Within r2SCAN with semicore states, an O atom (bonded to 1 In, 1 Ga and 1 Zn at 1.82 to 2.09 Å) (the lower in coupling of 2 such) in low-density a-InGaZnO4 (ρ = 5.24 g/cm³) (pristine, quenched model 5) (remark: such values missed their lab check; a learned potential made the glass) is found to have a ¹⁷O C_Q of 4.47 MHz.